Task: estimate the DFT-HSE06 result for V_{O} in baddeleyite (zirconium dioxide) (charge +1, spin 1/2, on the O site with 3 Zr at a mean 2.09 Å, about C1 symmetry, nucleus: Zr with 6 O at 2.05 to 2.17 Å, 4.15 Å from the atom with the most spin) (remark: not checked against measurements).
Answer: quadrupole coupling eQVzz/h of ⁹¹Zr -63.3 MHz and field-gradient asymmetry η 0.37

Q: What does DD-PBE0 on HSE06 geometries give for Cu_{Hf} in HZO (HfZrO4) (Pc) (polar orthorhombic phase, Hf and Zr in alternate (001) planes, charge +2, spin 3/2, about C1 symmetry, nucleus: Zr with 7 O at 2.02 to 2.27 Å, 4.8 Å from the atom with the most spin) (remark: not checked against measurements; a lower, rearranged state exists)?
A: The quadrupole coupling eQVzz/h of ⁹¹Zr is -36.8 MHz.